Calculated properties

Task: estimate the transition-state theory on rev-vdW-DF2//r²SCAN+rVV10 result for the reaction Mo(PhEt)2 → C16H19Mo* + H* (by C-H scission, on the surface's metal atoms; Mo(PhEt)2 = bis(ethylbenzene)molybdenum) at a full inhibitor layer of butanethiol (bound by BuSH → C4H9S* + ½ H2; 5.6 per nm²) on TiN(100) (clean surface) (1.78 nm² cell, gas at 10 Pa) (remark: not checked against measurements; a structure isn't fully relaxed; from a constrained structure, not a true saddle; the inhibitors move aside, over an unknown barrier; the reference layer relaxed to a lower form; with estimated vibrations).
Answer: log10 of the reaction probability per collision (250 °C) -45.1

Task: estimate the transition-state theory on ωB97M-V//r²SCAN+rVV10 result for the reaction [C4H9O3P]H* + Mo(NtBu)2(NMe2)2 → [C4H9O3P]Mo(NtBu)2(NMe2)* + HNMe2 (Mo(NtBu)2(NMe2)2 = bis(tert-butylimido)bis(dimethylamido)molybdenum) at a full inhibitor layer of butylphosphonic acid (bound by BuPO3H2 + OH* → PC4H10O3* + H2O; 5.4 per nm²), less one molecule per cell, on amorphous Al₂O₃ with 7.2 OH/nm² (1.11 nm² cell, gas at 10 Pa) (remark: not checked against measurements; an upper limit; one patch of a glass that a learned potential made; the reference layer relaxed to a lower form; the slab has a lower form; with estimated vibrations).
Answer: log10 of the reaction probability per collision (250 °C) 0.0